When tetragonal Ba2GaO3Br (space group #129) (same cell size and shape as Ba2InO3Br) is calculated with evGW0@r2SCAN, the computed direct band gap is 3.244 eV.